Calculated properties

At the r²SCAN level, AlYSe2Cl2 [P2/c, No. 13] shows a shear elastic modulus of 7 GPa and a Young's modulus of 18 GPa.
At the r2SCAN+U level, VAlO4 [C2/m, No. 12] shows a shear elastic modulus of 88 GPa and a Young's modulus of 226 GPa.
According to r²SCAN, Sr4GeSiB4O14 [P1, No. 1] has a shear elastic modulus of 59 GPa and a Young's modulus of 150 GPa.
According to r²SCAN, V7Nb2Ta2Ge [R-3m, No. 166] has a shear elastic modulus of 65 GPa and a Young's modulus of 176 GPa.
At the r²SCAN level, Be2Pd [R-3m, No. 166] shows a shear elastic modulus of 70 GPa and a Young's modulus of 184 GPa.
According to r²SCAN, paracelsian (Al2BaSi2O8) has a shear elastic modulus of 39 GPa and a Young's modulus of 98 GPa. Experimentally, Al2BaSi2O8 (celsian, C2/c) has a Young's modulus of 100 GPa (298 K, flexure modulus).
According to r2SCAN+rVV10, GaInSe3 [Cc, No. 9] has a shear elastic modulus of 18 GPa and a Young's modulus of 46 GPa.
At the r2SCAN+rVV10 level, Cu2BaAs4 [I4/mmm, No. 139] shows a shear elastic modulus of 16 GPa and a Young's modulus of 44 GPa.
At the r²SCAN level, WON [P21/c] shows a shear elastic modulus of 120 GPa and a Young's modulus of 310 GPa.
At the r2SCAN+D4 level, Ge2SiAs [R-3m] shows a shear elastic modulus of 33 GPa and a Young's modulus of 79 GPa.
According to r²SCAN, ordered Hf0.875Zr0.125O2 [P1, No. 1] has a shear elastic modulus of 117 GPa and a Young's modulus of 298 GPa.
According to LDA, cubic antiperovskite TlTi3N has a shear elastic modulus of 61 GPa and a Young's modulus of 165 GPa.
At the r²SCAN level, AcOF [F-43m, No. 216] shows a shear elastic modulus of 50 GPa and a Young's modulus of 132 GPa.
According to r²SCAN, Hf6O [R-3, No. 148] has a shear elastic modulus of 78 GPa and a Young's modulus of 197 GPa.
According to r2SCAN+rVV10, Bi2Al2NaKSb6 [Pmn21, No. 31] has a shear elastic modulus of 16 GPa and a Young's modulus of 40 GPa.
According to r²SCAN, LaTaO4 [Cmc21] has a shear elastic modulus of 72 GPa and a Young's modulus of 184 GPa.
According to PBEsol, Y2Sc4SiS5 [C2/m] has a shear elastic modulus of 58 GPa and a Young's modulus of 146 GPa.
According to r²SCAN, Rh3LaO6 [Cmmm, No. 65] has a shear elastic modulus of 70 GPa and a Young's modulus of 189 GPa.
According to r²SCAN, ordered LuI0.5Br2.5 [R3m, No. 160] has a shear elastic modulus of 2 GPa and a Young's modulus of 6 GPa.
According to r²SCAN, Sc3ZnN [Pm-3m] has a shear elastic modulus of 92 GPa and a Young's modulus of 217 GPa.
At the r2SCAN+rVV10 level, TlSbPo2 [P63/mmc, No. 194] shows a shear elastic modulus of 16 GPa and a Young's modulus of 41 GPa.
At the r2SCAN+rVV10 level, α-FeO2H shows a shear elastic modulus of 69 GPa and a Young's modulus of 176 GPa.
At the r²SCAN level, Zn2MgSb2 [P-3m1, No. 164] shows a shear elastic modulus of 18 GPa and a Young's modulus of 48 GPa.
At the r2SCAN+rVV10 level, Bi4SeS2 [R-3m, No. 166] shows a shear elastic modulus of 17 GPa and a Young's modulus of 45 GPa.